First-principles data

At the CCSD(T)//ωB97X-D3(BJ) level, the fragmentation of an isolated Te(CF₃)₂ molecule into Te(CF₃)⁻ and CF₃ upon electron attachment (remark: not checked against measurements) shows a thermochemical threshold energy at 0 K of -0.49 eV. At the PBEsol ΔSCF on r2SCAN+rVV10 geometries level, a B atom (bonded to 3 C, and to N of the surface) of intact adsorbed BMe3 on clean TiN(100) slab (surface coverage 0.86 nm⁻²) (remark: its lab check passed, but had no case like this; the hole is probably overscreened in this small cell) shows a core-level B 1s binding energy (from the Fermi level, calibrated to one measured line) of 190.23 eV. According to r²SCAN, titanium dioxide (TiO₂) (space group P4₂/mnm) (rutile-type structure, uniaxial tension along [110], other stresses relaxed) (remark: past the first instability in r2SCAN) has a true tensile stress (at 1% tensile strain) of 4.11 GPa, a true tensile stress (at 2.5% tensile strain) of 9.71 GPa, a true tensile stress (at 5% tensile strain) of 17.6 GPa, a true tensile stress (at 7.5% tensile strain) of 23.5 GPa, a true tensile stress (at 10% tensile strain) of 27.3 GPa and a true tensile stress (at 12.5% tensile strain) of 29.4 GPa. According to r2SCAN on HSE06 geometries, substitutional titanium on the aluminum site paired with substitutional zinc on the aluminum site in 2H-aluminum nitride (charge +1, spin 1/2, about Cs symmetry, nucleus: N with 4 Al at 1.89 to 1.90 Å, 2.93 Å from the atom with the most spin, mean of 2 alike) (remark: in a test radical the isotropic part was over 25% off the all-electron value) has an isotropic ¹⁴N hyperfine coupling a of 3.33 MHz and an axial ¹⁴N hyperfine coupling b (A∥ = a + 2b) of 2.64 MHz. According to r2SCAN ΔSCF on r2SCAN+rVV10 geometries, a surface N atom (bonded to 3 Si; 2.0 Å below the adsorbate-free surface's top heavy atom; one of 2 alike) beside reacted AlMe3 (split into CH3Al (on N) and 2 × CH3 (on Si)) on bare β-Si₃N₄ (101̄0) surface (surface coverage 0.76 nm⁻²) (remark: its lab check passed, but had no case like this; other products may be lower) has a core-level N 1s binding energy (from the vacuum level of the adsorbate-free surface, calibrated to one measured line) of 403.38 eV, a core-level N 1s binding-energy shift (relative to the substrate's own line) of -0.14 eV, an initial-state part of the N 1s shift (relative to the substrate's own line) of -0.01 eV and a final-state (screening) part of the N 1s shift (relative to the substrate's own line) of -0.13 eV. At the HSE level, a germanium vacancy (V_Ge) near the interface of SiO₂ with (001)-oriented Si₀.₅Ge₀.₅ biaxially strained to match silicon (2.0 Å deep in Si₀.₅Ge₀.₅ from interface 2, site coordinated by 1 Ge and 3 Si) (remark: one site in one model; the defect moves or rebonds away from this site) shows a net spin moment (charge state -2) of 0.00 μB and a shortest distance across the vacancy, Si-Si (charge state -2) of 2.39 Å. At the HSE level, a vacancy of P in zinc-blende GaP (space group F-43m) (net spin 0 μB at charge +3 and 1 μB at charge +2) (remark: one charge is never the lowest (negative U); such energies were too low in their lab check) shows a vertical emission energy if radiative (electron capture at charge +3) of 1.63 eV and a vertical photoionization energy (hole release from charge +3) of 0.63 eV. According to GGA-PBEsol, Al3Sc (space group Pm-3m) (L12 structure, under a constant hydrostatic pressure of 8 GPa, in shear on (111) along [11-2], other stresses relaxed, stress and strain counted from the hydrostatic state) (remark: not checked against measurements) has an ideal shear strength (first peak of the true stress) of 8.48 GPa and an engineering shear strain at the peak stress of 17.5 %.